Formula, Space group, Case, Theory, Remark, Result
fluorinated monoclinic HfO2(-111) with 18.3 × 10¹⁴ F atoms/cm², -, "recoil ejection of O from the surface, kick 25° from the outward normal at a random open azimuth to the O atom, which has 3 O-Hf bonds to the surface and lies 1.84 Å below the highest atom, 1.31 nm² cell at 0 K", r2SCAN+rVV10 on r2SCAN geometries, not checked against measurements, rigid dissociation energy for loss of neutral O (no atoms relaxed) 10.01 eV
the transition state of the gas-phase reaction WCl5 + cyclo[OSiH2OSiH2OSiH2] → W(OSiH2OSiH2OSiH2Cl)Cl4, -, doublet path; second reactant: a molecular model of a siloxane ring of three Si; surface modeled: silica, ωB97X-D3(BJ), -, interatomic distance R(W-Cl) of the cleaving bond 2.50 Å; MBO(W–Cl) for the breaking bond 0.51; interatomic distance R(Si-O) of the cleaving bond 2.04 Å; MBO(Si–O) for the breaking bond 0.44; bond-forming W···O distance 1.96 Å; Mayer bond order (MBO) of the W–O bond being formed 0.70
gas-phase dissociative ionization e⁻ + Si(OMe)3(OCH2CF3) → Si(OMe)3⁺ + OCH2CF3 + 2 e⁻, -, -, r2SCAN-D4//ωB97X-D3(BJ), not checked against measurements, thermochemical threshold E_th(0 K) 11.29 eV
cubic NbC, -, r2SCAN structure, LAK, -, "specific Sharvin conductance, (001) plane 0.919 ×10¹⁵ S/m²; specific Sharvin conductance, (110) plane 1.05 ×10¹⁵ S/m²; specific Sharvin conductance, (111) plane 1.11 ×10¹⁵ S/m²"
CuZr2S4, Fd-3m, r2SCAN structure, r2SCAN + spin-orbit coupling + Boltzmann transport with a constant mean free path, the same calculation in r2SCAN missed its lab check, weak-field ordinary Hall coefficient at 295 K -8.19 ×10⁻¹⁰ m³/C
F in place of one Co atom 2.1 Å below the Al/Co-terminated CoAl(110) surface, -, F relaxes off the site, rev-vdW-DF2, "metastable, as the impurity lies over 1 eV lower away from the site", height h of F above the top atoms of the bare surface -1.91 Å; off-centre displacement of the fluorine atom 0.88 Å; closest fluorine–aluminum contact distance 2.09 Å; closest fluorine–cobalt contact distance 2.12 Å; net Bader charge of F -1.00 e; max. host atom displacement 0.21 Å
Al(CH2CHCH2)Cl* dissociation into AlCl* and CH2CHCH2* on the Al/Ni-terminated NiAl(110) surface, -, -, harmonic transition-state theory on optB88-vdW//rev-vdW-DF2, the same calculation in rev-vdW-DF2 missed its lab check on barriers; the saddle has no imaginary mode on a rigid slab, "log10(k_f/s⁻¹) at 200 °C 6.7; log10(k_f/s⁻¹) at 300 °C 7.5; log10(k_f/s⁻¹) at 400 °C 8.1; log10(k_rev/s⁻¹) at 300 °C, per site at unit coverages 10.5"
a-InGaZnO4 with OH coverage of 6.9 nm⁻², -, "Hf atom (bonded to 4 N, and to O of the surface) of intact adsorbed Hf(NMe2)4, coverage 0.86 per nm²", HSE06 ΔSCF on r2SCAN+rVV10 geometries, "its lab check passed, but had no case like this; one small patch, and a learned potential made the glass; the surface is metastable, as it has a lower form; its calibration, in a metal, may not carry over; less sure for a transition metal in a compound", Hf 4f7/2 XPS peak position on a binding-energy scale zeroed at the adsorbate-free surface's vacuum level and calibrated with one measured line 20.26 eV
α-quartz SiO2, P3221, "Ge on Si's site next to a vacancy of O, charge +1, spin 1/2, about C1 symmetry, nucleus: O with 2 Si at 1.61 Å, 4.28 Å from the atom with the most spin", r2SCAN on HSE06 geometries, this charge is never the stable one, eQV_zz/h at the ¹⁷O nucleus -5.14 MHz; atomic spin population (Voronoi partitioning) 0.004 electrons
a-InGaO (In:Ga = 1:1), -, "Ga atom (bonded to 4 O; 2.63 Å from the defect) at interstitial H (charge +1; as a hydroxyl; nearest metals Ga at 2.5 Å, Ga at 2.6 Å, In at 2.7 Å, In at 3.0 Å and In at 3.0 Å)", r2SCAN meta-GGA, such values missed their lab check; a learned potential made the glass, ⁷¹Ga QCC (C_Q) 9.8 MHz; η_Q 0.40
wurtzite AlN with compensating vacancies on 2.08% of the cation sites and compensating vacancies on 2.08% of the N sites, -, "stress-free, Al47N47 cell, lowest unconstrained path found for polarization reversal in 48 formula units", DFT (PBEsol), not checked against measurements, "energy barrier to polarisation reversal, ΔE_b 74.0 meV per formula unit"
isolated bismuth adatom on an unsupported 2H-WSe2 monolayer, -, -, rev-vdW-DF2, -, stable charge state at midgap Fermi level 0.00 e
amorphous In-Ga-Zn-O (In:Ga:Zn = 3:1:1), -, "Ga atom (bonded to 4 O; 3.93 Å from the defect) at an O vacancy holding one H (charge +1; as H on metal; the missing O was bonded to 2 In and 1 Ga; nearest metals Ga at 1.6 Å, In at 2.2 Å, In at 2.6 Å, In at 3.2 Å and In at 3.6 Å)", r2SCAN meta-GGA, such values missed their lab check; a learned potential made the glass, ⁷¹Ga QCC (C_Q) -18.0 MHz; η_Q 0.73
PtAl, P2_13, "free-standing 1.72 nm thick (110) film, 30 atomic layers, both faces Al-terminated and cut 0.65 Å above the next Al/Pt layer, 300 K, current along [001]", RPBE on rescaled r2SCAN geometries, not checked against measurements, conductance per unit width in the ballistic limit 7.32 G₀/nm; G_ballistic/A 0.324 ×10¹⁵ S/m²; ballistic conductance per unit area relative to bulk 1.40; σ/σ_bulk in the constant relaxation time approximation with τ = τ_bulk 0.983
tetragonal rutile SnO2, -, "Fe_Sn, charge +1, spin 3/2, about D2h symmetry, nucleus: O with 1 Fe at 1.93 Å and 2 Sn at 2.12 Å, 1.93 Å from the atom with the most spin, mean of 2 alike", HSE06 hybrid DFT, the ground state is unsure, a_iso(¹⁷O) -5.63 MHz; uniaxial hyperfine constant b of the oxygen-17 nucleus (A∥ = a + 2b) 6.00 MHz; atomic spin population (Voronoi partitioning) -0.043 electrons; PAW-sphere s spin population of the atom 0.001 electrons; p-orbital spin population in the atom's PAW sphere -0.045 electrons
the gas-phase dissociative ionization e⁻ + HfH3 → HfH2⁺ + H + 2 e⁻, -, -, PBE0-D3(BJ)//ωB97X-D3(BJ), not checked against measurements, thermochemical threshold E_th(0 K) 10.14 eV
"HNEtMe adsorbed on Ru(0001), with a quarter layer of O in hcp hollows (2×2)", -, "coverage 0.99 per nm², intact", rev-vdW-DF2, -, shortest N(adsorbate)-Ru(surface) bond length 2.29 Å
gas-phase dissociative electron attachment e⁻ + GaMe(NH2)2 → GaMe(NH2) + NH2⁻, -, -, PBE0-D3(BJ)//ωB97X-D3(BJ), not checked against measurements, thermochemical threshold E_th(0 K) 3.20 eV
aqueous half-reaction [Pt(OH)4(H2O)2] + 2 e⁻ ⇌ [Pt(OH)4]²⁻ + 2 H2O, -, -, PBE0-D3(BJ)/SMD//B3LYP-D4 with 12 explicit outer waters, the method's mean absolute error on like measurements is 0.19 V, standard reduction potential E° versus the standard hydrogen electrode 0.45 V
originally adsorbate-free (111) facet of bixbyite In2O3 after an uptake of 1.7 HF per nm², -, 1.78 nm² cell, HSE06//r2SCAN+rVV10, -, "shift of the vacuum level from the unmodified surface, relative to the potential deep in the slab -0.32 eV"
GaN, -, "Vac_Ga-H_i pair, charge +1, spin 3/2, about Cs symmetry, nucleus: Ga with 4 N at 1.93 to 1.94 Å, 1.94 Å from the atom with the most spin, mean of 2 alike, the higher in isotropic coupling's size of 2 such", HSE06 hybrid DFT, a state with opposed spins is lower; the ground state is unsure, C_Q(⁶⁹Ga) 11.3 MHz; quadrupolar asymmetry parameter η_Q 0.33; atomic spin population (Voronoi partitioning) -0.004 electrons; PAW-sphere s spin population of the atom -0.006 electrons; p-orbital spin population in the atom's PAW sphere -0.011 electrons; integrated d spin density inside the atomic PAW sphere 0.010 electrons
amorphous In-Zn oxide (In:Zn = 1:3), -, "Zn atom (bonded to 4 O; 3.68 Å from the defect) at an O vacancy holding one H (charge +1; as H on metal; the missing O was bonded to 1 In and 3 Zn; nearest metals Zn at 1.7 Å, In at 2.1 Å, Zn at 2.2 Å, Zn at 2.5 Å and Zn at 3.1 Å)", LAK on r2SCAN geometries, such values missed their lab check; a learned potential made the glass, C_Q(⁶⁷Zn) -14.3 MHz
amorphous indium gallium oxide (2:1 In:Ga) with one O replaced by F, -, "at an O site originally bonded to Ga at 1.87 Å, Ga at 1.89 Å, In at 2.41 Å, In at 2.47 Å, Fermi level at the conduction band minimum, against ½F2 and ½O2", DD-PBE0, a learned potential made the glass; not checked against measurements; one site in one model, ΔE_f (charge +1) 0.05 eV; ΔE_f (charge -1) 0.29 eV
"a-HfO2/a-SiO2 MIM structure (TiN(001) electrodes, added O dose of 1.7 × 10¹⁴ atoms/cm²)", -, N atom (bonded to 6 Ti at 1.91 to 2.47 Å; 2.2 Å from the defect's centre; 1.8 Å into the electrode from the electrode's outer plane against the amorphous HfO2) at interstitial O (3.2 Å into the electrode from the electrode's outer plane against the amorphous HfO2) in a stack, r2SCAN meta-GGA, one small model of the interface, topological (Bader) charge of N in the ground state -1.66 e